Computed values

Q: What does HSE06 hybrid DFT give for V_P near the Al2O3/InP(001) interface with In termination (2.0 Å into the InP from interface 1, the upper cation-terminated (001) face of InP against Al2O3, at a site bonded to 4 In, Fermi level at the VBM of InP, against black P) (remark: one site in one model; not checked against measurements)?
A: The defect formation energy in charge state +3 is 0.75 eV and the defect formation energy in charge state +2 is 1.33 eV.

Task: estimate the r2SCAN meta-GGA result for a Ga atom (bonded to 5 O; 3.25 Å from the defect) at interstitial H (charge -1; as H on metal; nearest metals Ga at 1.5 Å, Ga at 2.5 Å, Ga at 2.8 Å, Ga at 3.0 Å and Ga at 3.2 Å) in Ga2O3 in the amorphous phase (remark: not checked against measurements; a learned potential made the glass; usually not the lowest form at this charge; includes a lasting rearrangement of the glass; without the cell's charged background, about 0.2 eV higher per unit of positive charge; with the core hole its sign may differ).
Answer: Ga 1s binding energy shift without final-state effects, relative to the Ga average in the defect-free film 0.17 eV and change in the atom's initial-state Ga 1s binding energy on introducing the defect 0.09 eV

Task: estimate the HISS result for an As dangling bond (backed by three Ga) with O in place of the As near the interface of HfO2 on GaAs(110) (1.1 Å into the GaAs from interface 2, the lower (110) face of GaAs against HfO2) (remark: one site in one model; a metastable level in HSE06; includes a wider rearrangement of the stack; the carrier is trapped on other atoms nearby; the same calculation in HSE06 missed its lab check).
Answer: defect transition level (0/-1) above E_V of GaAs 1.20 eV

Task: estimate the HSE06-D3(BJ)//r2SCAN+rVV10 result for the reaction Sc* + F* + CH3SH(g) → Sc(SCH3)* + HF(g) at a top Sc atom (originally bonded to 5 F) on fivefold-coordinated site on ScF3(100) (periodic surface cell, 1.62 nm² in area) (remark: not checked against measurements; includes a rearrangement of the surface).
Answer: reaction energy of ligand uptake 0.49 eV

Q: What does binary-encounter-Bethe (BEB) theory on G0W0 levels//ωB97X-D3(BJ) give for gaseous ZnMe(OMe) (name: methoxo(methyl)zinc) (remark: not checked against measurements)?
A: The electron kinetic energy at the ionisation cross-section peak (E_peak) is 86 eV.

Task: estimate the r2SCAN+rVV10 result for a shorted metal-ferroelectric-metal structure of Pca2_1 ZrO2(001) with W(110) as top and bottom electrodes (8 cation planes thick, bcc W strained to fit the film, abrupt single-domain model, polarization counted from cubic fluorite, with 1/2 F added for each outermost cation at its top interface, polarized toward the top interface) (remark: not checked against measurements).
Answer: top-contact Schottky barrier for electrons minus that of the stoichiometric contact -0.19 eV

Q: What does ωB97M-V/SMD//B3LYP-D4 give for the AlCl2(H2O)-NH2 + Br2 reaction in water (Al–N bond oxidation, cluster model of AlN) (3 additional explicit water molecules, 1 M etchant, stepwise oxidation) (remark: this method missed its lab check; the metal has fewer neighbors than in many solids, so may react far more easily than its film; the metal may hold too few waters; ωB97M-V's barriers on metals are below measured ones)?
A: The electronic part (gas phase) of the Gibbs activation barrier at 25 °C is -25.8 kJ mol⁻¹, the continuum solvation contribution to ΔG‡ at 25 °C is 63.2 kJ mol⁻¹, the zero-point vibrational energy (ZPVE) contribution to the Gibbs energy of activation at 25 °C is 6.3 kJ mol⁻¹, the thermal enthalpy contribution to the Gibbs free energy of activation at 25 °C is -4.2 kJ mol⁻¹ and the contribution of the entropy of activation to ΔG‡ at 25 °C (−TΔS‡) is 67.2 kJ mol⁻¹.

Task: estimate the r2SCAN meta-GGA result for silver hopping between interstitial positions in Ta5N6 (P63/mcm) (remark: not checked against measurements; the ideal crystal is unstable in this method; a lower path may be missing; may be a little too low, as the path may rely on the cell's periodic images).
Answer: E_m in the (001) plane 3.94 eV, upper-bound activation energy for migration in three dimensions 6.65 eV and dissolution energy of Ag at the rate-limiting saddle point (reference: bulk silver) 8.48 eV

Q: What does HSE06 hybrid DFT give for an aluminum atom occupying a silicon lattice site next to a hafnium atom occupying a silicon lattice site in α-quartz silicon(IV) oxide (P3221) (charge 0, spin 1/2, about C1 symmetry, nucleus: O with 1 Si at 1.62 Å and 1 Al at 1.73 Å, 2.38 Å from the atom with the most spin) (remark: HSE06, which gave the structure, may spread the hole too far)?
A: The Fermi contact hyperfine coupling a_iso of ¹⁷O is -36.8 MHz, the axial component of the ¹⁷O hyperfine tensor, (A∥ − A_iso)/2 is -45.6 MHz, the ¹⁷O C_Q is 3.91 MHz, the EFG asymmetry (V_xx − V_yy)/V_zz is 0.71, the net spin within the atom's Voronoi cell is 0.271 electrons and the spin-up minus spin-down s occupation in the atom's PAW sphere is 0.007 electrons.

Q: What does r2SCAN meta-GGA give for an O atom (bonded to 2 In and 1 Ga; 3.93 Å from the defect) at interstitial H (charge -1; as a hydroxyl; nearest metals Zn at 2.3 Å, In at 2.5 Å, Zn at 2.6 Å, In at 2.8 Å and In at 2.8 Å) in a-In–Ga–Zn–O with cation ratio In:Ga:Zn = 2:1:3 (remark: not checked against measurements; a learned potential made the glass; it may ionize in a larger cell; metals trap two of the electrons, and in HSE06 such forms are almost never as stable as charge +1; without the cell's charged background, about 0.2 eV higher per unit of positive charge; with the core hole its sign may differ)?
A: The O 1s binding energy shift without final-state effects, relative to the O average in the defect-free film is 0.02 eV and the change in the atom's initial-state O 1s binding energy on introducing the defect is -0.11 eV.

Task: estimate the ωB97M-V/SMD//B3LYP-D4 result for the aqueous cleavage of the Si-H bond of Si(SiH3)2(OH)-H (a cluster model of silicon) by OH⁻ (3 further explicit waters, etchant at 1 mol/L, associative path) (remark: this method missed its lab check; no saddle was found, so a constrained structure stands in for it).
Answer: electronic energy of TS1 (Si–O bond formation) relative to the isolated reactants -39.1 kJ mol⁻¹ and ΔE(TS2, Si–H cleavage) relative to separated reactants -22.6 kJ mol⁻¹

Q: What does HSE06 hybrid DFT give for a calcium atom occupying an aluminum lattice site next to hydrogen in an interstitial position in α-aluminum(III) oxide (charge +1, spin 1/2, about C1 symmetry, nucleus: O with 4 Al at 1.86 to 1.99 Å, 2.58 Å from the atom with the most spin)?
A: The Fermi contact hyperfine coupling a_iso of ¹⁷O is -3.94 MHz, the axial component of the ¹⁷O hyperfine tensor, (A∥ − A_iso)/2 is -5.09 MHz, the ¹⁷O C_Q is 2.17 MHz, the EFG asymmetry (V_xx − V_yy)/V_zz is 0.54, the net spin within the atom's Voronoi cell is 0.027 electrons and the spin-up minus spin-down s occupation in the atom's PAW sphere is 0.001 electrons.

Task: estimate the DFT (PBEsol) result for Pbcn-HfO2 containing 6.25 at.% Y (cation basis) and 3.12 at.% H (anion basis) (unstressed, disorder represented by a single Hf30Y2O62H2 quasirandom cell) (remark: not checked against measurements).
Answer: theoretical energy gap (counting any defect levels) 4.66 eV

Task: estimate the HISS result for interstitial hydrogen in amorphous tin zinc oxide (Sn:Zn = 1:2) (mean over sites, Fermi level at the conduction band minimum, against ½H2) (remark: a learned potential made the glass; not checked against measurements).
Answer: formation energy in charge state +1 -0.42 eV

Q: What does RPBE on r2SCAN geometries give for Zn migration by the vacancy mechanism in NbC (Fm-3m) (on C's site, paired with a vacancy of C) (remark: not checked against measurements; the ideal crystal is unstable in this method; activation energies built on it missed their lab check)?
A: The migration barrier in all three dimensions is 2.47 eV and the maximum saddle-point energy of the dopant-moving jumps, with the lowest dopant–vacancy pair as zero is 2.47 eV.

Q: What does r2SCAN meta-GGA give for He at a vacancy trap on the Si sublattice of ruthenium monosilicide (Pm-3m) (He coordinated by 8 Ru and 6 Si) (remark: not checked against measurements)?
A: The interstitial He–vacancy binding energy without zero-point correction (positive = attractive) is 4.53 eV and the E_bind(He_i–vacancy) incl. ZPE (attraction positive) is 4.56 eV.

Task: estimate the HSE06 hybrid DFT result for Co on Ge's site in rutile GeO2 (P42/mnm) (charge 0, spin 1/2, about D2h symmetry, nucleus: O with 3 Ge at 1.86 to 1.91 Å, 3.46 Å from the atom with the most spin, mean of 4 alike).
Answer: smallest-magnitude principal value of the ¹⁷O hyperfine tensor -0.10 MHz, oxygen-17 hyperfine interaction tensor eigenvalue with the middle absolute value 0.28 MHz, largest-magnitude principal value of the ¹⁷O hyperfine tensor 0.89 MHz and core spin-polarisation contribution to A_iso(¹⁷O) 0.05 MHz

Task: estimate the r2SCAN+rVV10//rev-vdW-DF2 result for the reaction Cu(P(CH3)3)(acac)* + H* → Cu(P(CH3)3)* + Hacac* on Al-terminated θ-CuAl2(001) precovered with 16.4 H per nm² (1.83 nm² cell, Hacac: acetylacetone (enol), acac: acetylacetonate) (remark: the same calculation in rev-vdW-DF2 missed its lab check on clean surfaces' barriers; the surface itself rearranges; a bond is so stretched that an adsorbate may be little more than its pieces; the layer rearranges into a higher form than its reference, and a lower one may exist; an adsorbed state may be short-lived; it may split as it lands; the barrier may be far too high, as the path may not begin at the reactant's lowest pose; may include a further rebuilding of the surface; only an estimate, as no saddle converged).
Answer: ΔE‡ from the separately adsorbed reactants 2.31 eV

Q: What does ωB97M-V/SMD//B3LYP-D4 give for the intermediate formed during Sn–O scission of the SnO2 model cluster Sn(OH)F2-OSn(OH)3 by aqueous H3PO4 (3 further explicit waters, etchant at 1 mol/L, a path on which the metal first binds the new group; at this point: with the bond whole and a new group other than water on the metal)?
A: The WBI of the Sn–O bond to the leaving group is 0.40, the intrinsic atomic orbital (IAO) charge on the Sn center is 2.06 e and the charge of the departing O atom in the intrinsic atomic orbital basis is -0.85 e.

Q: What does DFT (PBEsol) give for tantalum-vacancy-assisted migration of tantalum-site silver in theta-tantalum(III) nitride (P-6m2) (path: the lowest for long-range travel within one plane) (remark: not checked against measurements)?
A: The migration energy ΔE_m is 2.91 eV, the migration volume (positive if pressure raises the barrier) is 0.6 Å³, the biaxial strain sensitivity of the activation energy for migration, (001) plane, tension positive is -66 meV/%, the (∂E_m/∂ε)_min over orientations, uniaxial stress along [100], tension positive is -80 meV/% and the maximum strain derivative of the migration barrier over orientations, uniaxial stress along [100] (tensile strain positive) is 78 meV/%.

Task: estimate the ωB97M-V/C-PCM//B3LYP-D4 result for the formation of AlFCl2(H2O) and Al(OH)3(H2O) from HF and Al(OH)2(OAlCl2(H2O))(H2O) in aqueous solution (pure water as a continuum only, non-dissociated solutes at 1 mol/L) (remark: checked against only a few measurements).
Answer: ΔG of reaction (25 °C) -0.4 kJ mol⁻¹

Q: What does r2SCAN meta-GGA give for a sodium atom occupying a cadmium lattice site in zinc-blende cadmium(II) telluride (F-43m) (global-minimum configuration found for each charge state) (remark: not checked against measurements)?
A: The one third of the trace of the isotropic elastic dipole tensor, Tr(P)/3, in the -1 charge state with the Fermi energy at the valence-band edge (positive if the defect expands the lattice) is 1.8 eV.

Task: estimate the ωB97X-D3(BJ) result for gaseous VCl3(NHtBu) (name: (tert-butylamido)trichlorovanadium).
Answer: shortest V–Cl bond length (central atom to ligand) 2.150 Å, longest V(center)–Cl(ligand) distance 2.162 Å, V–N distance 1.772 Å, θ_min(Cl–V–Cl) 110 degrees, θ_max(Cl–V–Cl) 117 degrees and Cl-V-N bond angle (min.) 103 degrees

Q: What does r2SCAN+rVV10 give for a C atom (in C8H24N4Ta; bonded to 3 H and N; one of 8 alike) of the adsorbed product of the step O-H* + Ta(NMe2)5 → O-Ta(NMe2)4* + HNMe2 on hydroxylated (-111) face of monoclinic-phase HfO2 bearing 2.3 terminal and 2.3 bridging OH groups per square nanometer (surface coverage 0.76 nm⁻²) (remark: the product may have lower forms)?
A: The d_min(C–H) is 1.09 Å, the max. C-H bond distance is 1.10 Å, the C–N bond length is 1.45 Å and the height h above the top non-H atom of the adsorbate-free slab is 2.8 Å.

Task: estimate the HSE06 on r2SCAN geometries result for an O atom (of a hydroxyl; neighbours Ga at 1.89 Å (which has 4 O), Ga at 1.94 Å (4 O); H at 0.968 Å; 0.97 Å from the defect) at interstitial H (charge +1; as a hydroxyl; nearest metals Ga at 2.5 Å, Ga at 2.6 Å, Ga at 3.1 Å, Ga at 3.4 Å and Ga at 3.5 Å) in amorphous oxide of Ga and Zn in the atomic ratio 5:1 (remark: such values missed their lab check; a learned potential made the glass).
Answer: oxygen-17 quadrupolar coupling C_Q 8.41 MHz and electric-field-gradient (EFG) asymmetry η 0.61

Q: What does harmonic transition-state theory on RPBE//rev-vdW-DF2 give for SiH3Cl(ads) → SiH2Cl(ads) + H(ads) on Si-terminated CoSi2(111), CO-precovered at 3.6 nm⁻² (slab area 1.12 × 10⁻¹⁴ cm² per cell) (remark: DFT didn't follow the whole path)?
A: The log10 of the backward rate constant in site⁻¹ s⁻¹ at 300 °C and unit coverages is 4.6 and the log10 γ (reaction probability per gas-phase collision with the surface, no blocking by the layer, 300 °C) is -12.3.

Task: estimate the harmonic transition-state theory on RPBE//rev-vdW-DF2 result for SiH3Cl* → SiH3* + Cl* on Br-precovered, Si-terminated Mo3Si(110) (7.4 Br/nm²) (slab area 1.35 × 10⁻¹⁴ cm² per cell) (remark: the layer rearranges into a higher form than its reference, and a lower one may exist).
Answer: log10 γ (reaction probability per gas-phase collision with the surface, no blocking by the layer, 300 °C) -25.8

Q: What does r2SCAN+rVV10 give for the etch step (*Ge)GeF3 + Br(g) → *Ge• + GeBrF3(g) (Br• breaking the last Ge-Ge back bond; once the site has reacted with 2 F2) on Ge(100)-(2×1), with one F on each dimer atom (1.28 nm² cell) (remark: this method missed its lab check on barriers; a barrierless path may exist; any barrier to the etchant's arrival is left out; its electronic state is in doubt; other bonds change too; semilocal DFT tends to lower or remove radicals' barriers; the saddle covers only a later part of the step; the saddle covers only part of the step)?
A: The E_a,rev (from the adsorbed products) is 0.44 eV.

Task: estimate the r2SCAN+rVV10 result for a wurtzite-phase AlN (0001) layer between two grounded Ti-terminated TiN (111) contacts (8 cation planes thick, rock-salt TiN strained to fit the film, abrupt single-domain model, with 1/3 N removed for each outermost cation at its top interface, polarized toward the top interface, planes counted from the interface that the polarization points away from) (remark: not checked against measurements).
Answer: out-of-plane component of the cation–anion relative polar displacement for cation layer 7 0.59 Å

Task: estimate the r2SCAN ΔSCF result for a Ga atom (with a share of the trapped electrons; neighbours O at 1.84, 1.95 and 2.05 Å; nearest metal Ga at 2.63 Å; 1.49 Å from the defect) at an O vacancy (charge 0; the missing O was bonded to 3 Ga; nearest metals Ga at 1.5 Å, Ga at 1.5 Å, Ga at 2.4 Å, Ga at 3.0 Å and Ga at 3.0 Å) in amorphous In-Ga oxide (In:Ga = 1:2) (remark: not checked against measurements; a learned potential made the glass).
Answer: Ga 2p core-level binding energy shift relative to the Ga average in the defect-free film -0.15 eV

Q: What does r2SCAN meta-GGA give for an O atom (bonded to 2 In, 1 Ga and 1 Zn; 2.88 Å from the defect) at an O vacancy (charge +2; the missing O was bonded to 2 In, 1 Ga and 1 Zn; nearest metals Ga at 1.6 Å, Zn at 1.9 Å, In at 2.5 Å, In at 2.7 Å and In at 3.3 Å) in amorphous In-Ga-Zn oxide (In:Ga:Zn = 2:1:2) (remark: such values missed their lab check; a learned potential made the glass; includes a lasting rearrangement of the glass)?
A: The oxygen-17 quadrupolar coupling C_Q is -3.15 MHz and the electric-field-gradient (EFG) asymmetry η is 0.35.

Q: What does RPBE//r2SCAN+rVV10 give for the reaction P(SiH3)3(g) → P(SiH3)2* + SiH3* (dissociative adsorption; P(SiH3)2 goes to the Si adatom and SiH3 to the Si rest atom) at an adatom and the nearest rest atom (bare Si and bare Si) on clean Si(111)-2×2 with adatoms (1.54 nm² cell) (remark: not checked against measurements; the surface has already gained unpaired spins)?
A: The reactant adsorption energy (negative if bound) is 0.26 eV.